PtNi2Cu5 [I4/mmm], (100) surface, 5.4 Å film / HISS / magnetic moment per atom: 0.2 μ_B/atom
monoclinic Fe-Pt-Ni compound Fe₃Pt₄Ni₂ (100) surface [C2/m, No. 12], 3.9 Å thick film / PBEsol / density of states within about 0.2 eV of the Fermi energy: 1.074 states/eV per atom / DOS spin polarization near E_F: -55.37 %
Mg14InBi [P4/mmm], neutral In-on-Mg antisite (site 3 of 5), 32-atom cell, from the pure elements / PET-OMAD-S (machine-learned potential) / defect formation enthalpy ΔH_f: 0.0 eV
tetragonal La-Ag-Zn compound La₅Ag₂Zn [I4/mcm, No. 140], V_Zn⁰, supercell of 32 atoms / r2SCAN+SOC / density of states within about 0.4 eV of the Fermi energy: 1.117 states/eV per atom
triclinic Hf-Fe-Co-Ni compound Hf₂FeCoNi₅ [P1̄, No. 2] / PBEsol / ΔE_f: -0.4 eV/atom
trigonal HfZrAsP (112̄0) surface [P3̄m1, No. 164], 5.5 Å thick film / rev-vdW-DF2 / density of states within about 0.2 eV of the Fermi energy: 0.430 states/eV per atom
Ir-Co-Al compound IrCo₂Al, (110)-oriented film, with a thickness of about 7 Å / LDA (remark: doubtful) / work function φ: 4.9 eV
rhombohedral Cd₆SO₅ [R3, No. 146] / HSE06 / cell volume per atom: 18 Å3/atom
SrCu2O2 [I41/amd], Te substituting for Cu, 1 in 12 / r2SCAN+rVV10 (remark: doubtful) / total magnetic moment per cell: 0.497 μ_B / maximum site-projected spin moment: 0.083 μ_B
Nb2WSi2 [P4/mbm], (100) surface, 9.8 Å film / r2SCAN+SOC / surface formation energy: 2.5 J/m2
Sr2La6LiMg3 [I4mm] / mBEEF (remark: doubtful: it includes the strain energy of another functional's geometry) / E_mix (ref. SrLa₃Mg₂ and SrLa₃Li₂, both P4/mmm): 1.857 meV/atom
monoclinic Sc-Zr compound Sc₃Zr [C2/m, No. 12], Lu_Sc (site 1 of 3), 1/24 substitution / r²SCAN / density of states within about 0.4 eV of the Fermi energy: 1.494 states/eV per atom
tetragonal uranium rhodium germanide (URh₂Ge₂) [P4/nmm, No. 129], (100) surface plane, 6.2 Å thick film / PBEsol+SOC (remark: not the ground state; doubtful: the cell's symmetry or starting geometry may have kept it from a lower structure) / work function φ: 4.2 eV
RuPtAl4 [R-3m] / PET-OMAD-S (machine-learned potential) / cell volume per atom: 17 Å3/atom
monoclinic Ta-V-Mo compound Ta₉VMo₆ [Cm, No. 8], distant pair / HSE06 / density of states within about 0.4 eV of the Fermi energy: 0.752 states/eV per atom
monoclinic barium titanium fluoride (BaTiF₅) [C2/c, No. 15], V_F⁰ (site 1 of 3), supercell of 42 atoms / HSE06 / calculated widest band gap in the vicinity of the Fermi level: 4.535 eV / calculated electronic gap between occupied and empty levels: 1.927 eV / total magnetic moment per cell: 7 μ_B / maximum site-projected spin moment: 1.083 μ_B